First-principles data

## antimony telluride in P-3m1, temperature: 600, bands: hse06, carriers: holes, doping: 19
AMSET without the carriers' screening of phonons (r²SCAN's bands fitted to HSE06's, with spin-orbit coupling) results
inverse hole lifetime due to polar phonons in the impurity-free crystal at 600 K: 52.1 per ps
AMSET thermopower at 600 K for 10¹⁹ cm⁻³ hole doping: 207 μV/K

## thallium indium disulfide in I4cm
r²SCAN results
density: 6.08 g/cm3
E_hull (compound itself excluded from the hull): 18 meV per atom
crystal binding energy relative to isolated atoms: 3.28 eV per atom